Calculated properties

Be4Si3CN8 (C2) by HSE06 → hole mass (harmonic mean over directions) 0.680 m_e, energy of mixing from BeCN2 and BeSiN2 in the I-42d structure 68.83 meV/atom
rock salt indium(II) selenide (Fm-3m), vanadium atom occupying an In lattice site, V doping level: 12.5% by PBEsol → spin polarisation near the Fermi level -0.28 %, largest spin moment on one atom 1.994 μB
Ag8ScZn2 (C2/m) by PBEsol → elastic Debye temperature 255.5 K
Ga2NP(010) surface (Cm), d_slab = 7.0 Å by r2SCAN+rVV10 → electron affinity 4.1 eV
Sc5N4 (R-3m) by r2SCAN → formation energy -2.0 eV per atom
Al3CuNb2(10-10) surface (P6_3/mmc), d_slab = 13.3 Å by mBEEF → density of states within about 0.2 eV of the Fermi level 0.453 states/eV per atom
Ag3Se4Sn (I-42m), Cu_Ag (site 2 of 2), 1 out of 12 by r2SCAN+SOC → density of states within about 0.4 eV of the Fermi level 0.534 states/eV per atom
ReSe4W (Pmmn), two-dimensional structure, 3 ML by r2SCAN+D3(BJ) → theoretical band gap 0.0 eV
AlIn3N6Sc2 (P31m), P_N (next to 3 In and 1 Sc), 1 out of 18 by r2SCAN → substitution energy 1.6 eV
Ga3O2Sc9 (P-3m1) by LDA → density of states within about 0.4 eV of the Fermi level 0.846 states/eV per atom
cubic zinc monosulfide, Mn_Zn, 1 out of 16 by PBEsol+SOC → net spin moment of the cell 5 μB, largest spin moment on one atom 4.219 μB, largest orbital moment on one atom, in size 0.003 μB
BaCrO4Sr(110) surface (P2_1/m), d_slab = 8.0 Å by HSEsol → ionization potential 4.0 eV
Al2GaY8 (P-1), neutral Al_i, cell size N_atoms = 33 by r2SCAN+D3(BJ)-ATM → density of states within about 0.4 eV of the Fermi level 0.897 states/eV per atom
KRbS(110) surface (Pnma), d_slab = 10.6 Å by MGGAC → electron affinity 0.6 eV
Al3Co4Sc (P4/mmm) by r2SCAN → lattice constant a 4.079 Å, lattice constant c 5.828 Å
Al2AsGa3P4 (Cm) by r2SCAN → theoretical band gap 1.5 eV
distrontium iridium tetroxide (I4/mmm) by r2SCAN → density of states within about 0.4 eV of the Fermi level 0.431 states/eV per atom
anti-PbCl2-type dirubidium telluride(010) surface, d_slab = 8.2 Å by PBEsol → electron affinity 2.0 eV [lab value: Rb2Te (phase not stated): electron affinity = 0.5 eV]
Cd3MgS6Zn2 (P31m) by MACE-MPA-0+D3(BJ) (machine-learned potential) → formation energy -0.9 eV per atom
AgAu3Sc2(110) surface (P4mm), d_slab = 7.4 Å by HSEsol → work function 4.2 eV
PbSnSSe (P21/m), (010) surface, 8.4 Å film by TM (remark: doubtful: it includes the strain energy of another functional's geometry) → surface energy 0.2 J/m²
Ag2S2Se3Sr2Zr (C2/m) by SevenNet-0+D3(BJ) (machine-learned potential) → transverse speed of sound in a polycrystal 1.926 km/s, elastic Debye temperature 224.6 K
YIrO4 (P21/c), (001) surface, 7.2 Å film by r2SCAN → electron affinity 4.8 eV
NbTa5W (Cm) by PET-MAD-S 1.6 (machine-learned potential) → transverse speed of sound in a polycrystal 1.579 km/s, elastic Debye temperature 203.1 K
O3ReSr(100) surface (C2/m), d_slab = 12.3 Å by HSE06 → theoretical smallest direct gap 1.790 eV
GaNi4Zr (F-43m), Pb_Ga, 1 out of 4 by r2SCAN+SOC → density of states within about 0.4 eV of the Fermi level 0.812 states/eV per atom
Sc6Se5 (C2/m) by r2SCAN → lattice constant a 6.597 Å, lattice constant b 11.43 Å, lattice constant c 6.612 Å, density 4.700 g/cm³, mean distance to the nearest neighbour 2.693 Å, β of the conventional cell 109.7 °
In4AlP3Sb2 (I-4m2), (100) surface, 4.3 Å film by PET-OMat-S (machine-learned potential) → surface energy 0.4 J/m²
Mn2SnPb3 (Fmm2) by MACE-MPA-0 (machine-learned potential) → formation energy 0.2 eV per atom
Ag6Al (R-3) by HISS → theoretical band gap 0.0 eV
Sb6S4Te5, sheet by HSE06 (remark: doubtful) → ionization potential 5.3 eV
In8S3Se3Te2, neutral Se_In (site 7 of 8) in a sheet, 32-atom supercell, elemental reference states by HSE06 (remark: doubtful: it includes the strain energy of another functional's geometry) → formation energy 2.1 eV